## low quartz (SiO2), Au on the Si site, ground-state configuration in each charge state
HSE results
remark: depends on the cell's size; not checked against measurements
pressure derivative of the (0/-1) level position above the valence-band maximum: 70 meV/GPa
∂(E_CBM − ε(0/-1))/∂P: 35 meV/GPa

## bixbyite In2O3 [Ia-3], Ga on In's site next to a vacancy of In, in its lowest form at each charge
HSE results
remark: an unsure charge correction; its two charges lie on unlike sites or axes; not checked against measurements
pressure derivative of the (-1/-3) level position above the valence-band maximum: 29 meV/GPa
∂(E_CBM − ε(-1/-3))/∂P: 8 meV/GPa

## rhombohedral LaAlO3 [R-3c], complex formed by H in an interstitial position and Hf on the Al site, ground-state configuration in each charge state
HSE results
remark: rough, as the host's stress is far from linear; not checked against measurements
pressure derivative of the (+1/0) level position above the valence-band maximum: 3 meV/GPa
∂(E_CBM − ε(+1/0))/∂P: -13 meV/GPa